Formula & Case & Method & Remark & Result \\
\hline
gas-phase ion-pair formation e⁻ + GaMe2(GeH3) → GaMe2⁺ + GeH3⁻ + e⁻ & - & B2GP-PLYP-D3(BJ)//ωB97X-D3(BJ) & not checked against measurements & 0 K thermochemical limit for the reaction 7.29 eV \\
bare Cu(111) versus amorphous HfO2 with 6.7 OH per nm² & initial uptake of tetrakis(tert-butoxo)hafnium after the inhibitor pyridine (100 Pa; a full layer wherever it stays), precursor at 10 Pa & transition-state theory on rev-vdW-DF2//r2SCAN+rVV10 (no better than guessing on published processes) & this method missed its lab check on sticking probabilities; first steps on ideal surfaces, not a film's selectivity; one patch of a glass that a learned potential made; the limits are for a further step that takes 1 s or no time; this approach missed its lab check on selectivity; uptake on Cu(111) is rough & lower limit of log10 of the uptake-rate ratio Cu(111)/HfO2 at 250 °C -7.8; lower limit of log10 of the uptake-rate ratio Cu(111)/HfO2 at 350 °C -9.4; orders of magnitude by which uptake on Cu(111) is faster than on HfO2 at 250 °C, upper limit -4.9; orders of magnitude by which uptake on Cu(111) is faster than on HfO2 at 350 °C, upper limit -5.1 \\
gas-phase reaction PMe2(SH) → PMe2 + SH & - & r2SCAN-D4//PBE0-D3(BJ) & not checked against measurements & DH_298 (bond dissociation enthalpy) 281.6 kJ mol⁻¹ \\
+2 charged peroxide defect (self-trapped holes) in amorphous indium gallium zinc oxide (In:Ga:Zn = 1:2:1) & localized within a few Å of a VBM O site, initially with d(O–Ga) = 1.88 Å and d(O–Zn) = 1.95, 2.00, 2.08 Å & HSE & a learned potential made the glass; not checked against measurements, and a related check on crystals missed; a single hole may be bound too weakly; one site in one model; includes a lasting rearrangement of the glass; a lower form of another sort isn't counted & effective electron–electron correlation energy U -1.57 eV \\
a-InZnO (In:Zn = 1:3) & In atom (with a share of the trapped electrons; neighbours O at 2.16, 2.20, 2.27, 2.36 and 2.44 Å; nearest metal Zn at 3.07 Å; 1.9 Å from the defect) at an O vacancy (charge 0; the missing O was bonded to 2 In and 1 Zn; nearest metals Zn at 1.6 Å, In at 1.9 Å, In at 2.3 Å, Zn at 2.7 Å and Zn at 3.1 Å) & r²SCAN & not checked against measurements; a learned potential made the glass; it may ionize in a larger cell; with the core hole its sign may differ & initial-state indium 1s core-electron binding energy minus its mean value in the film without defects 0.27 eV; initial-state In 1s core-level binding energy shift relative to the same atom in the defect-free structure 0.41 eV \\
diamond (C) & copper on a lattice site (Cu(C)), charge -2, spin 1/2, about Cs symmetry, nucleus: C with 4 C at 1.53 to 1.55 Å, 3.87 Å from the atom with the most spin, mean of 2 alike & HSE & - & principal ¹³C hyperfine coupling constant of smallest magnitude 13.8 MHz; middle principal component of the carbon-13 HFC tensor (ordered by magnitude) 14.0 MHz; largest-magnitude principal value of the ¹³C hyperfine tensor 18.7 MHz; core-polarization contribution to the ¹³C isotropic hyperfine coupling constant -1.24 MHz \\
the reaction Ru(cod)(CO)* → Ru(CO)* + cod* on Ru(0001) & cod: 1,5-cyclooctadiene & r2SCAN+rVV10//rev-vdW-DF2 & the same calculation in rev-vdW-DF2 missed its lab check; the barrier may be too low, as DFT didn't follow the whole path; DFT didn't follow the whole path & E_a from the adsorbed reactant 1.10 eV \\
Pca21-phase HfO2 doped with 6.25% La and 6.25% Sc (cation-site basis) and containing 3.12% compensating O vacancies (O-site basis) & zero stress, single Hf28La2Sc2O62 SQS, single domain, axis 1 ∥ long axis, axis 3 ∥ P (fluorite reference) & HSE & not checked against measurements & elastic constant C44 86 GPa; elastic constant C55 68 GPa; elastic constant C66 105 GPa \\